- SbGaBr6 (R-3): DFT (LDA) reciprocal of the direction-averaged inverse hole effective mass 1.070 m₀
- Rb2Pt3S4 (Fmmm), (001)-plane biaxial strain: -1%: DFT (r2SCAN) reciprocal of the direction-averaged inverse hole effective mass 1.057 m₀
- Zn3SSeTe (Imm2): BLYP+D3(BJ) reciprocal of the direction-averaged inverse hole effective mass 0.248 m₀, Hill shear modulus 23.23 GPa, VRH Young's modulus 61.33 GPa, VRH Poisson's ratio 0.320, polycrystalline longitudinal sound velocity 4.165 km/s
- kyanite (Al2SiO5) (P-1), uniaxial strain ε = -1.6% along [100]: DFT (PBEsol) reciprocal of the direction-averaged inverse hole effective mass 2.491 m₀, E(ε) − E(0) 2.630 meV/atom, longitudinal stress in uniaxial tension (+) or compression (−) -5.421 GPa
- C5H16N2O10P2 (P-1), P = 2 GPa: DFT (LDA) (remark: doubtful) reciprocal of the direction-averaged inverse hole effective mass 6.245 m₀
- Cs3MnO4 (I-42m), using the Cs3ReO4 cell parameters: mTASK (remark: doubtful) reciprocal of the direction-averaged inverse hole effective mass 7.981 m₀
- orthorhombic Bi2Se3 (Pnma), uniaxial strain ε = +0.75% along [010]: DFT (r2SCAN) reciprocal of the direction-averaged inverse hole effective mass 0.554 m₀, E(ε) − E(0) 0.293 meV/atom, longitudinal stress in uniaxial tension (+) or compression (−) 0.445 GPa [measured: unstrained Bi2Se3 (R-3m): hole mass = 0.12 m_e]
- LiAgAl2Se4 (I-4): TASK reciprocal of the direction-averaged inverse hole effective mass 1.596 m₀
- cubic perovskite SrSiO3, (001)-plane biaxial strain: -1%: DFT (PBEsol) (remark: doubtful) reciprocal of the direction-averaged inverse hole effective mass 0.877 m₀
- CuSiBiS (R3m): DFT (r2SCAN) reciprocal of the direction-averaged inverse hole effective mass 0.160 m₀, median ħω of optical transitions 3.294 eV
- 15R-SiC (R3m): DFT (LDA) reciprocal of the direction-averaged inverse hole effective mass 0.635 m₀ [measured: SiC (6H, P63mc): hole mass = 1 m_e (single overall value)]
- Cd3GeS3Te (Amm2), -3% biaxial strain in the (001) plane: DFT (r2SCAN) reciprocal of the direction-averaged inverse hole effective mass 0.558 m₀, E(ε) − E(0) 7.419 meV/atom, mean biaxial stress (tension positive) -1.500 GPa
- Mg2GaSbN4 (Pmn2_1): vdW-DF2 (remark: doubtful) reciprocal of the direction-averaged inverse hole effective mass 0.663 m₀
- Hf2SnS5Se (P3m1), (0001)-plane biaxial strain: -1.5%: TASK reciprocal of the direction-averaged inverse hole effective mass 0.353 m₀
- ordered Mg0.5Zn0.5MoO4 (P2), shear strain of +0.75% between the [010] and [001] directions: DFT (r2SCAN) (remark: doubtful) reciprocal of the direction-averaged inverse hole effective mass 2.384 m₀
- Pb2SnHf3O9 (P4/mmm): DFT (r2SCAN) reciprocal of the direction-averaged inverse hole effective mass 0.504 m₀